Y<sub>2</sub>ScN<sub>3</sub> (Cmc2<sub>1</sub>), Cd<sub>Sc</sub>, 25% Cd-doped
functional: r2SCAN
remark: doubtful: the moment doesn't fit the electron count, so bands are partly filled on this k-mesh
total spin moment per cell: 0.708 μB
maximum site-projected spin moment: 0.184 μB